Calculated properties

When an F atom (bonded to 2 Mo of the surface) of reacted ClF3 (split into Cl (on Mo) and 3 × F (on Mo)) on p(2×1)-O/Mo(110) (0.5 ML, threefold hollow) (adsorbed at an areal density of 0.89/nm²) is calculated with r2SCAN on r2SCAN+rVV10 geometries (remark: other products may be lower), the net Bader charge of the fluorine atom in the ground state is -0.69 e, the final-state partial charge on F from Bader analysis, including the charge of the core hole is -0.04 e and the increase in the adsorbate's Bader electron population with the core hole (an overestimate of the charge transfer) is 0.41.

When an F atom (bonded to Ti of the surface; F-surface Ti 1.77 Å) of reacted XeF2 (split into Xe (with no bond to the surface) and 2 × F (on Ti)) on bare TiO2 anatase (101) surface (adsorbed at an areal density of 0.86/nm²) is calculated with r2SCAN on r2SCAN+rVV10 geometries (remark: other products may be lower), the net Bader charge of the fluorine atom in the ground state is -0.61 e, the final-state partial charge on F from Bader analysis, including the charge of the core hole is 0.04 e and the increase in the adsorbate's Bader electron population with the core hole (an overestimate of the charge transfer) is 0.32.

We ran r2SCAN on r2SCAN+rVV10 geometries on an F atom (bonded to 4 La of the surface) of reacted MoF6 (split into F5MoO (with O from the slab, on La) and F (on La)) on bare hexagonal La2O3(0001) (coverage 0.83 per nm²) (remark: other products may be lower; a little less sure, as it converged slowly) and found that its final-state partial charge on F from Bader analysis, including the charge of the core hole is -0.07 e and its increase in the adsorbate's Bader electron population with the core hole (an overestimate of the charge transfer) is 0.26.

We ran r2SCAN on r2SCAN+rVV10 geometries on an F atom (bonded to W, and to Ge of the surface) of intact adsorbed WF6 on clean (100) surface of germanium with p(2×2) ordering of buckled dimers (adsorbed at an areal density of 0.78/nm²) (remark: partly dissociated, with a bond stretched by over 18%) and found that its net Bader charge of the fluorine atom in the ground state is -0.71 e, its final-state partial charge on F from Bader analysis, including the charge of the core hole is -0.04 e and its increase in the adsorbate's Bader electron population with the core hole (an overestimate of the charge transfer) is 0.29.

We ran r2SCAN on r2SCAN+rVV10 geometries on an F atom (bonded to Cl; F-Cl 1.70 Å) of intact adsorbed ClF3 on amorphous HfO2 with 6.7 F atoms/nm² (adsorbed at an areal density of 0.84/nm²) (remark: one small patch, and a learned potential made the glass; the surface is metastable, as it has a lower form; partly dissociated, with a bond stretched by over 18%; at best metastable, as a reacted form is lower; less sure, as electrons probably drifted into a level that the hole pulls down) and found that its final-state partial charge on F from Bader analysis, including the charge of the core hole is 0.10 e and its increase in the adsorbate's Bader electron population with the core hole (an overestimate of the charge transfer) is 0.47.

When a surface F atom (bonded to Ta of the adsorbate; 0.9 Å above the adsorbate-free surface's top heavy atom) beside reacted Ta(NMe2)5 (split into C8H24FN4Ta (with F from the slab, with no bond to the surface) and C2H6N (on Si)) on Si(100)-(2×1):F with F–Si–Si–F dimers (adsorbed at an areal density of 0.85/nm²) is calculated with r2SCAN on r2SCAN+rVV10 geometries (remark: other products may be lower), the net Bader charge of the fluorine atom in the ground state is -0.72 e and the final-state partial charge on F from Bader analysis, including the charge of the core hole is 0.00 e.

When a surface F atom (bonded to Al; 0.1 Å below the adsorbate-free surface's top heavy atom; one of 5 alike) beside intact adsorbed HNMe2 on AlN(0001), with three F for every four top Al atoms (coverage 1.00 per nm²) is calculated with r2SCAN on r2SCAN+rVV10 geometries (remark: the slab has an unscreened polarization field; a bond of the surface opens), the net Bader charge of the fluorine atom in the ground state is -0.85 e, the final-state partial charge on F from Bader analysis, including the charge of the core hole is -0.02 e and the difference between the highest and lowest initial-state F 1s shifts of like atoms is 0.61 eV.

We ran DFT-r2SCAN on F trapped at a vacancy of Mo in MoP [P-6m2] (F next to 2 Mo and 4 P) and found that its partial charge on fluorine from Bader analysis is -0.74 e and its Bader atomic volume of fluorine is 9.1 Å^3.

We ran DFT-r2SCAN on one fluorine atom introduced into the amorphous Ru70Ta30 structure (in one cell, at the highest saddle of the easiest endless path, with nearby atoms Ta 2.04, Ta 2.06, Ru 2.24 Å away) (remark: a learned potential made the glass) and found that its AIM charge of F is -0.82 e, its approximate partial volume of F is 11.6 Å^3 and its largest shift in a host atom's position (one tantalum atom) is 0.54 Å.

We ran DFT-r2SCAN on a fluorine-on-sulfur substitution next to a phosphorus-on-sulfur substitution in 2H-molybdenum disulphide (2H polytype, at the measured lattice, charge 0, atom: F with 3 Mo at 2.20 to 2.23 Å and 1 S at 2.80 Å, part of the defect) and found that its net Bader charge on F in the ground state is -0.71 e.

When an F atom (bonded to Cl) of intact adsorbed ClF3 on bare m-ZrO2(-111) surface (adsorbed at an areal density of 0.75/nm²) is calculated with r2SCAN on r2SCAN+rVV10 geometries (remark: at best metastable, as a reacted form is lower; less sure, as electrons probably drifted into a level that the hole pulls down), the final-state partial charge on F from Bader analysis, including the charge of the core hole is 0.09 e and the increase in the adsorbate's Bader electron population with the core hole (an overestimate of the charge transfer) is 0.47.

We ran DFT-r2SCAN on F bound to the C vacancy in zirconium monocarbide [Fm-3m] (F at a site neighboring 6 Zr) and found that its partial charge on fluorine from Bader analysis is -0.90 e and its Bader atomic volume of fluorine is 11.1 Å^3.

We ran DFT-r2SCAN on an extra F atom in amorphous Ir45Ta55 (in one cell, at the most stable site, with nearby atoms Ta 2.13, Ta 2.22, Ta 2.22 Å away) (remark: a most stable site has a host atom moved to another place, and a lower one may have been missed; a learned potential made the glass) and found that its AIM charge of F is -0.82 e, its approximate partial volume of F is 11.4 Å^3 and its largest shift in a host atom's position (one iridium atom) is 2.10 Å.

We ran r2SCAN on r2SCAN+rVV10 geometries on an F atom (bonded to C, and to Al of the surface) of intact adsorbed CH3F on bare α-Al2O3(0001) (coverage 0.73 per nm²) (remark: less sure, as electrons probably drifted into a level that the hole pulls down) and found that its final-state partial charge on F from Bader analysis, including the charge of the core hole is 0.01 e and its increase in the adsorbate's Bader electron population with the core hole (an overestimate of the charge transfer) is 0.13.

When a surface F atom (bonded to Al of the adsorbate; accepting an H bond from N; 1.5 Å above the adsorbate-free surface's top heavy atom) beside reacted AlEt3 (split into C4H10AlF (with F from the slab, on F) and C2H5 (on Si)) on β-Si3N4(0001) slab with 6.0 F and 6.0 NH per nm² on its surface (adsorbed at an areal density of 0.67/nm²) is calculated with r2SCAN on r2SCAN+rVV10 geometries (remark: other products may be lower), the net Bader charge of the fluorine atom in the ground state is -0.86 e and the final-state partial charge on F from Bader analysis, including the charge of the core hole is -0.02 e.